{"formula": "Si3C2", "sg": "Cm", "case": "+1.6% uniaxial strain along [010]", "xc": "r²SCAN", "DOS within ~0.2 eV of EF [states/eV per atom]": 0.134}
{"formula": "FeRhPtAl", "sg": "Pmmm, no. 47", "xc": "PET-OMat-S (machine-learned potential)", "Hill-averaged shear modulus GH [GPa]": 71.67, "Hill-averaged Young's modulus [GPa]": 190.2, "isotropic Poisson ratio (VRH)": 0.327, "speed of sound (longitudinal, polycrystalline) [km s⁻¹]": 4.969, "shear sound speed (polycrystalline) [km s⁻¹]": 2.520, "θD from elastic constants [K]": 348.9}
{"formula": "SnGeSi14", "sg": "P-42m", "xc": "LDA", "formation enthalpy [eV per atom]": 0.04}
{"formula": "Ta2NbVSi2", "sg": "P3m1, no. 156", "xc": "PBE", "DOS within ~0.4 eV of EF [states/eV per atom]": 0.558}